{"compound": "Te impurity in Si (thickness 2 µm, doping 1e15 cm⁻³)", "method": "VASP (PBE, one k-point)", "first level above the valence edge [eV]": 0.506, "last level's depth under the conduction edge [eV]": 0.382, "log10 of the dark current [A/cm²]": -16.6}
{"compound": "S–Ga pair in 10-µm-thick silicon with a doping concentration of 2×10¹⁴ cm⁻³", "method": "VASP (PBE, full mesh)", "first level above the valence edge [eV]": 0.791, "last level's depth under the conduction edge [eV]": 0.363, "log10 of the dark current [A/cm²]": -17.8}